Calculated properties

ScBi₂SbTe₆ (R3m, no. 160) was studied in LDA, where its mean atomic volume equals 31.5 Å³/atom.
Within LDA, Sc₂MgCdAl₂O₈ (Pm, no. 6) is found to have a computed band gap of 2.89 eV.
TaWSi₂C₄ (P3m1, no. 156) was studied in PET-OMat-S (machine-learned potential), where its mean atomic volume equals 12.1 Å³/atom.
Within PET-OMAD-S (machine-learned potential), YInN₂ (P4/nmm, no. 129) is found to have an E_form of -0.87 eV atom⁻¹.
Within PBEsol, KBiHf₂O₆ (Amm2, no. 38) (biaxially strained by -0.75% in the (100) plane) is found to have a harmonic mean of the directional hole effective masses of 1.711 mₑ, an energy relative to the unstrained structure of 1.639 meV/atom and a mean in-plane normal stress in the tension-positive convention of -2.250 GPa.
ZnHgSSe (R3m, no. 160) (+1% [112̄0] uniaxial strain) was studied in Stillinger-Weber (force field), where its energy relative to the unstrained structure equals 0.589 meV/atom and its uniaxial stress (tension positive) equals 0.789 GPa.
Within r²SCAN+D3(BJ), SrGa₂In₂ (Imm2, no. 44) (-2.4% biaxial strain parallel to (010), zero out-of-plane strain) is found to have a DOS within ~0.2 eV of EF of 0.263 states/eV per atom.
Within PBEsol, ScGaAl₂O₆ (R3, no. 146) (+1.5% strain along [0001], no Poisson relaxation) is found to have an electron effective mass of 0.44 mₑ.